First-principles data

## clean (110) surface of InP
r2SCAN on r2SCAN+rVV10 geometries results
high-frequency dielectric constant along the surface normal at the centre of a thin slab: 10.1

## amorphous oxide of indium, gallium and zinc, metal atomic ratio 3:2:1
DFT (r2SCAN) results
remark: a learned potential made the glass
ε_∞: 4.14
density: 6.15 g/cm³